clean ruthenium (0001) surface, reaction RuO4 → RuO3* + O* at a full inhibitor layer of hexanethiol (bound by HexSH → C6H13S* + ½ H2; 5.7 per nm²), less one molecule per cell,, 1.57 nm² periodic slab model by optB88-vdW//r2SCAN+rVV10 (remark: not checked against measurements; an unconfirmed saddle; its electronic state is in doubt) -> apparent barrier (transition state vs. separated reactants) -3.67 eV, activation energy from the adsorbed state 0.07 eV, increase in TS energy caused by the inhibitor, relative to the uninhibited surface, each at its best site 0.89 eV
a-InGaZnO4 with a surface OH coverage of 6.9 per nm², reaction [C6H5N]H* + Hf(NMe2)4 → [C6H5N]Hf(NMe2)3* + HNMe2 (Hf(NMe2)4 = tetrakis(dimethylamido)hafnium) at a full inhibitor layer of aniline (bound by aniline + OH* → C6H6N* + H2O; 4.3 per nm²), 1.16 nm² periodic slab model by optB88-vdW//r2SCAN+rVV10 (remark: not checked against measurements; a higher saddle may lie on the way; from a constrained structure, not a true saddle; one patch of a glass that a learned potential made; the slab has a lower form) -> apparent barrier (transition state vs. separated reactants) 2.00 eV, activation energy from the adsorbed state 3.06 eV
amorphous Si3N4 surface with 4.3 NH2 nm⁻² and 4.3 NH nm⁻², reaction [C5H9O2]* + Mo(CO)6 → [C5H9O2]Mo(CO)5* + CO at a full inhibitor layer of pivalic acid (bound by tBuCOOH + NH2* → C5H9O2* + NH3; 3.4 per nm²), less one molecule per cell,, 1.16 nm² periodic slab model by rev-vdW-DF2//r2SCAN+rVV10 (remark: not checked against measurements; its edge-sharing tetrahedra may be unusually reactive; one patch of a glass that a learned potential made; the slab has a lower form) -> apparent barrier (transition state vs. separated reactants) 0.96 eV, activation energy from the adsorbed state 1.47 eV, reaction energy with the products still adsorbed, referenced to the separated reactants 0.55 eV, overall energy change of reaction from isolated reactants to isolated products 0.56 eV
clean copper (111) surface, reaction Hf(NMe2)4 → Hf(NMe2)3* + NMe2* (Hf(NMe2)4 = tetrakis(dimethylamido)hafnium) at a full inhibitor layer of hexafluoroacetylacetone (enol) (bound by Hhfac → C5HO2F6* + ½ H2; 2.7 per nm²), less one molecule per cell,, 1.48 nm² periodic slab model by r2SCAN+rVV10 (remark: not checked against measurements; the inhibitors move aside, over an unknown barrier) -> apparent barrier (transition state vs. separated reactants) 0.38 eV, activation energy from the adsorbed state 1.55 eV, reaction energy with the products still adsorbed, referenced to the separated reactants 0.03 eV